Computed values

Calculations on ordered Mg0.5Cd0.25Zn0.25Te (#8) ([010] axis strained uniaxially by +0.75%) with DFT-PBEsol yield a total energy per atom referenced to zero strain of 0.221 meV/atom and a tension-positive uniaxial stress of 0.294 GPa.
Calculations on CoFe3Cu (#10) with DFT-r2SCAN yield a density of states N(E) averaged over approximately EF ± 0.4 eV of 0.687 states/eV per atom, a spin polarization around the Fermi energy of -60.97 %, a highest phonon frequency at q = 0 for the cell used in the calculation of 309.4 cm⁻¹ and a maximum local spin moment of 2.916 μB.